Calculated properties

Calculations on Ti3VAl2N2 (P-3m1) (P-3m1 order with 17% unlike pairs) with rSCAN yield a density of electronic states g(E) within roughly 0.4 eV on either side of the Fermi level of 0.486 states/eV per atom. Calculations on Sb3AsTe3 (#166) with LDA (remark: doubtful) yield a density of electronic states g(E) within roughly 0.4 eV on either side of the Fermi level of 0.190 states/eV per atom. Calculations on ordered Ta0.5Nb0.5S2 (#8) with r2SCAN+D3(BJ) yield a density of electronic states g(E) within roughly 0.4 eV on either side of the Fermi level of 0.598 states/eV per atom and a configurational energy (Pm ordering taken as zero) of 0.762 meV atom⁻¹. With r2SCAN, we obtain for Fe5Pt6Co (#65) (P = 10 GPa) a density of electronic states g(E) within roughly 0.4 eV on either side of the Fermi level of 0.533 states/eV per atom, a spin polarization near the Fermi level of -44.75 % and a max. atomic spin moment ms of 3.235 μ_B.